| Compound | Symmetry | Case | Method | Calculated bandgap energy [eV] | observed |
|---|---|---|---|---|---|
| P2TeSeS | No. 12 | - | HSE06+D3(BJ) | 1.00 | - |
| InSnAs | No. 107 | - | HSE06 | 0.00 | - |
| Mo6SnSi | No. 123 | - | HSE06 | 0.00 | - |
| Co2Pt2NiAl5 | No. 38 | +2.4% uniaxial deformation along [010], cell otherwise fixed | HSE06 | 0.00 | - |
| HfNi2Al5 | No. 139 | -3% isotropic strain within the (001) plane | r2SCAN+rVV10 | 0.00 | - |
| Sc3AlN4 | No. 166 | - | optB88-vdW | 0.30 | - |
| BaZrO3 | I4/mcm | +6.75% shear strain between [100] and [001] | evGW@r2SCAN | 5.20 | unstrained BaZrO3 (cubic perovskite, Pm-3m): band gap 5.3 eV |
| GdRhGa | P-62m | on the lattice of LaRhGa | PBEsol | 0.00 | - |
| CaZrO3 | No. 38 | - | vdW-DF | 3.57 | - |
| Ni2Ru2Al5Si3 | No. 42 | - | PBEsol | 0.00 | - |
| CrWN2 | No. 8 | -0.75% isotropic strain within the (001) plane | r2SCAN | 0.00 | - |
| GaAl6P4As3 | No. 160 | - | evGW0@r2SCAN | 2.29 | - |
| C10H6Ga2F4N4 | No. 12 | +3% uniaxial deformation along [001], cell otherwise fixed | HSE06+D3(BJ) | 4.99 | - |
| Ti2FeIr2PdZnGa | No. 24 | +2.4% strain applied along the [100] axis | r2SCAN | 0.00 | - |
| CH7F5N6O2S | No. 2 | P = 2 GPa | LDA | 3.06 | - |
| MgYPd | No. 194 | - | r2SCAN | 0.00 | - |